[PBEsol] Ag2TiF6 (P-31m): formation enthalpy = -2.29 eV per atom
[SCAN+rVV10] Fe8 Nb3 Zn1 (P3m1, no. 156) (remark: not the ground state; doubtful: it includes the strain energy of another functional's geometry): formation enthalpy = -0.03 eV per atom
[PBEsol] O1 Ti2 Zn1 (Cmcm, no. 63): formation enthalpy = -1.44 eV per atom
[LDA] Y2Co5Sb2 (P4/mmm): formation enthalpy = -0.12 eV per atom